First-principles data

| Formula | Symmetry | System | Functional | Remark | Result |
|---|---|---|---|---|---|
| diamond-cubic germanium | Fd-3m | N-vacancy complex (Vac_Ge–N_Ge), at the measured lattice, charge -1, atom: Ge with 3 Ge at 2.49 to 2.50 Å, 2.0 Å from the defect | DFT-r2SCAN | the ground state's spin is unsure | Ge Bader charge q (ground state) 0.01 e; change in Ge Bader charge relative to the perfect crystal 0.01 e |
| W2N (ditungsten nitride) | I4_1/amd | migration of the Ge interstitial | DFT-r2SCAN | - | germanium Bader net charge in the minimum-energy state -0.76 e; magnetic moment of Ge in the lowest-energy state 0 Bohr magnetons; ground-state relaxation volume 22.9 Å^3; minimum Ge-W distance in the ground state 2.35 angstrom; minimum Ge-N distance in the ground state 2.78 angstrom |
| wurtzite gallium(III) nitride | - | Ge–Be complex (Ge_Ga–Be_Ga), charge 0, atom: Ge with 4 N at 1.86 to 1.91 Å, part of the defect | DFT-r2SCAN | - | Ge Bader charge q (ground state) 2.01 e |
| hexagonal lanthanum(III) oxide | - | N–Ge complex (N_O–Ge_La), charge 0, on the O site with 4 La at 2.37 to 2.45 Å, atom: Ge with 1 N at 1.80 Å and 3 O at 1.81 to 1.87 Å, part of the defect | DFT-r2SCAN | - | Ge Bader charge q (ground state) 2.19 e |
| additional Ge atom in phosphosilicate glass (PSG) containing one P atom for every eight Si atoms | - | charge 0, mean over cells | DFT-r2SCAN | the glass is a bond-switching model | Bader charge of Ge at the migration saddle point 1.25 e; total magnetization at the diffusion saddle point 0.0 Bohr magnetons; closest-atom distance from Ge in the transition-state configuration for migration 1.66 angstrom; strain energy of the amorphous host at the migration saddle point 7.33 eV |
| Ge_Ti substitutional defect in amorphous TiSi | - | mean over sites | DFT-r2SCAN | a learned potential made the glass | QB(Ge) -0.52 e; Bader volume of Ge 18.7 Å^3; magnetic moment of the germanium atom, m(Ge) 0 Bohr magnetons; distance between Ge and the closest atom 2.54 angstrom |
| adsorbate-free Pt(111) | - | Ge atom (in GeH; bonded to H, and to 3 Pt of the surface) of reacted GeH4 (split into GeH (on Pt) and 3 × H (on Pt)), coverage 0.94 per nm² | r2SCAN on r2SCAN+rVV10 geometries | other products may be lower | ground-state QTAIM charge of Ge 0.96 e; Bader charge of Ge with the core hole (hole charge included) 0.66 e; core-hole-induced increase in the adsorbate's Bader electron count (overestimates CT) 1.23 |